Calculated properties

| compound | system | functional | remark | initial-state zinc 1s core-electron binding energy minus its mean value in the film without defects [eV] | defect-induced initial-state shift in the Zn 1s binding energy of the same atom [eV] |
|---|---|---|---|---|---|
| non-crystalline In–Ga–Zn oxide with [In]:[Ga]:[Zn] = 1:3:6 | Zn atom (bonded to 4 O; 3.26 Å from the defect) at interstitial H (charge -1; as H on metal; nearest metals Zn at 1.7 Å, Ga at 1.9 Å, Zn at 2.1 Å, Ga at 2.4 Å and Zn at 2.9 Å) | r2SCAN | not checked against measurements; a learned potential made the glass; usually not the lowest form at this charge; without the cell's charged background, about 0.2 eV higher per unit of positive charge; with the core hole its sign may differ | -0.24 | 0.02 |
| amorphous Ga-Zn mixed oxide with a molar Ga-to-Zn ratio of 1:2 | Zn atom (bonded to 5 O; to 4 O without the defect; 3.97 Å from the defect) at an O vacancy (charge 0; the missing O was bonded to 1 Ga and 3 Zn; nearest metals Ga at 1.4 Å, Zn at 1.6 Å, Zn at 2.2 Å, Zn at 2.3 Å and Zn at 3.2 Å) | r2SCAN | not checked against measurements; a learned potential made the glass; with the core hole its sign may differ | 0.52 | 0.02 |
| amorphous In-Zn mixed oxide with a molar In-to-Zn ratio of 1:2 | Zn atom (bonded to 3 O and 1 H; to 4 O without the defect; 1.82 Å from the defect) at an O vacancy holding one H (charge +1; as H on metal; the missing O was bonded to 4 Zn; nearest metals Zn at 1.8 Å, Zn at 1.8 Å, Zn at 2.0 Å, Zn at 2.4 Å and Zn at 3.1 Å) | r2SCAN | not checked against measurements; a learned potential made the glass; without the cell's charged background, about 0.2 eV higher per unit of positive charge; with the core hole its sign may differ | 0.53 | 0.85 |
| amorphous Ga-Zn mixed oxide with a molar Ga-to-Zn ratio of 1:5 | Zn atom (bonded to 4 O; 3.78 Å from the defect) (the lower in shift of 2 such) at an O vacancy (charge +2; the missing O was bonded to 1 Ga and 2 Zn; nearest metals Zn at 2.0 Å, Zn at 2.7 Å, Ga at 2.7 Å, Zn at 2.8 Å and Zn at 3.0 Å) | r2SCAN | not checked against measurements; a learned potential made the glass; includes a lasting rearrangement of the glass; without the cell's charged background, about 0.2 eV higher per unit of positive charge; with the core hole its sign may differ | -0.03 | 0.09 |
| non-crystalline In–Ga–Zn oxide with [In]:[Ga]:[Zn] = 1:1:2 | Zn atom (bonded to 4 O; 2.95 Å from the defect) at an O vacancy (charge +2; the missing O was bonded to 2 In and 2 Zn; nearest metals Zn at 2.3 Å, In at 2.3 Å, In at 2.4 Å, Zn at 2.9 Å and Zn at 3.2 Å) | r2SCAN | not checked against measurements; a learned potential made the glass; includes a lasting rearrangement of the glass; without the cell's charged background, about 0.2 eV higher per unit of positive charge; with the core hole its sign may differ | 0.34 | 0.36 |
| non-crystalline In–Ga–Zn oxide with [In]:[Ga]:[Zn] = 1:2:1 | Zn atom (bonded to 4 O; to 5 O without the defect; 2.42 Å from the defect) at an O vacancy (charge +2; the missing O was bonded to 1 In, 2 Ga and 1 Zn; nearest metals In at 2.2 Å, Ga at 2.3 Å, Ga at 2.3 Å, Zn at 2.4 Å and Ga at 3.2 Å) | r2SCAN | not checked against measurements; a learned potential made the glass; includes a lasting rearrangement of the glass; without the cell's charged background, about 0.2 eV higher per unit of positive charge; with the core hole its sign may differ | 0.38 | 0.24 |
| amorphous Ga-Zn mixed oxide with a molar Ga-to-Zn ratio of 1:1 | Zn atom (bonded to 4 O; 3.78 Å from the defect) at an O vacancy holding one H (charge +1; as H on metal; the missing O was bonded to 2 Ga and 1 Zn; nearest metals Ga at 1.8 Å, Zn at 2.0 Å, Ga at 3.1 Å, Ga at 3.5 Å and Zn at 3.6 Å) | r2SCAN | not checked against measurements; a learned potential made the glass; without the cell's charged background, about 0.2 eV higher per unit of positive charge; with the core hole its sign may differ | 0.06 | 0.08 |
| non-crystalline In–Ga–Zn oxide with [In]:[Ga]:[Zn] = 2:1:3 | Zn atom (bonded to 4 O; 2.99 Å from the defect) at an O vacancy holding two H (charge +2; as one H on metal and a hydroxyl; the missing O was bonded to 3 In and 1 Zn; nearest metals In at 2.0 Å, Zn at 2.3 Å, In at 2.4 Å, In at 2.8 Å and Zn at 2.8 Å) | r2SCAN | not checked against measurements; a learned potential made the glass; without the cell's charged background, about 0.2 eV higher per unit of positive charge; with the core hole its sign may differ | 0.14 | 0.19 |
| non-crystalline InGaZnO4 | Zn atom (with a share of the trapped electrons; neighbours O at 2.01, 2.09, 2.30 and 2.31 Å; nearest metal Ga at 2.40 Å; 1.72 Å from the defect) at an O vacancy holding one H (charge -1; as H on metal; the missing O was bonded to 1 In, 1 Ga and 1 Zn; nearest metals Ga at 1.7 Å, Zn at 1.7 Å, In at 2.4 Å, Ga at 2.6 Å and In at 2.9 Å) | r2SCAN | not checked against measurements; a learned potential made the glass; it may ionize in a larger cell; metals trap two of the electrons, and in HSE06 such forms are almost never as stable as charge +1; without the cell's charged background, about 0.2 eV higher per unit of positive charge; with the core hole its sign may differ | 0.35 | 0.23 |
| amorphous In-Ga-Zn oxide (In:Ga:Zn = 3:2:1) | Zn atom (bonded to 5 O; 3.92 Å from the defect) at an O vacancy holding one H (charge +1; as H on metal; the missing O was bonded to 1 In, 2 Ga and 1 Zn; nearest metals Ga at 1.9 Å, In at 2.4 Å, Zn at 2.5 Å, Ga at 2.6 Å and Ga at 3.5 Å) | r2SCAN | not checked against measurements; a learned potential made the glass; without the cell's charged background, about 0.2 eV higher per unit of positive charge; with the core hole its sign may differ | 0.00 | 0.01 |
| non-crystalline In–Ga–Zn oxide with [In]:[Ga]:[Zn] = 5:1:6 | Zn atom (bonded to 4 O; 2.73 Å from the defect) at interstitial H (charge +1; as a hydroxyl; nearest metals In at 2.6 Å, Zn at 2.7 Å, In at 2.8 Å, In at 2.8 Å and Ga at 2.9 Å) | r2SCAN | not checked against measurements; a learned potential made the glass; without the cell's charged background, about 0.2 eV higher per unit of positive charge; with the core hole its sign may differ | -0.03 | 0.11 |
| amorphous Ga-Zn mixed oxide with a molar Ga-to-Zn ratio of 2:1 | Zn atom (bonded to 4 O; 2.79 Å from the defect) at interstitial H (charge -1; as H on metal; nearest metals Zn at 1.6 Å, Zn at 1.7 Å, Zn at 2.8 Å, Ga at 3.0 Å and Zn at 3.1 Å) | r2SCAN | not checked against measurements; a learned potential made the glass; usually not the lowest form at this charge; without the cell's charged background, about 0.2 eV higher per unit of positive charge; with the core hole its sign may differ | 0.03 | 0.08 |
| amorphous In-Zn mixed oxide with a molar In-to-Zn ratio of 1:5 | Zn atom (bonded to 4 O; 3.51 Å from the defect) at an O vacancy holding one H (charge -1; as H on metal; the missing O was bonded to 1 In and 3 Zn; nearest metals Zn at 1.9 Å, Zn at 2.0 Å, Zn at 2.1 Å, In at 2.6 Å and Zn at 3.1 Å) | r2SCAN | not checked against measurements; a learned potential made the glass; metals trap two of the electrons, and in HSE06 such forms are almost never as stable as charge +1; without the cell's charged background, about 0.2 eV higher per unit of positive charge; with the core hole its sign may differ | -0.30 | -0.07 |
| amorphous In-Zn mixed oxide with a molar In-to-Zn ratio of 1:3 | Zn atom (neighbours O at 1.95, 1.98 and 2.02 Å; H at 1.76 Å; nearest metal Zn at 2.90 Å; 1.76 Å from the defect) at an O vacancy holding two H (charge +2; as one H on metal and a hydroxyl; the missing O was bonded to 4 Zn; nearest metals Zn at 1.9 Å, Zn at 1.9 Å, Zn at 2.1 Å, Zn at 3.2 Å and Zn at 3.4 Å) | r2SCAN | not checked against measurements; a learned potential made the glass; without the cell's charged background, about 0.2 eV higher per unit of positive charge; with the core hole its sign may differ | 1.01 | 0.91 |
| amorphous In-Zn mixed oxide with a molar In-to-Zn ratio of 2:1 | Zn atom (bonded to 4 O; 3.00 Å from the defect) at interstitial H (charge -1; as a hydroxyl; nearest metals In at 2.4 Å, In at 2.5 Å, Zn at 2.6 Å, In at 2.7 Å and In at 2.8 Å) | r2SCAN | not checked against measurements; a learned potential made the glass; it may ionize in a larger cell; metals trap two of the electrons, and in HSE06 such forms are almost never as stable as charge +1; includes a lasting rearrangement of the glass; without the cell's charged background, about 0.2 eV higher per unit of positive charge; with the core hole its sign may differ | -0.04 | 0.01 |
| non-crystalline In–Ga–Zn oxide with [In]:[Ga]:[Zn] = 1:1:4 | Zn atom (bonded to 4 O; 2.75 Å from the defect) at interstitial H (charge -1; as a hydroxyl; nearest metals Zn at 2.5 Å, Zn at 2.5 Å, Zn at 2.5 Å, Zn at 2.8 Å and Ga at 3.2 Å) | r2SCAN | not checked against measurements; a learned potential made the glass; it may ionize in a larger cell; metals trap two of the electrons, and in HSE06 such forms are almost never as stable as charge +1; without the cell's charged background, about 0.2 eV higher per unit of positive charge; with the core hole its sign may differ | -0.09 | 0.00 |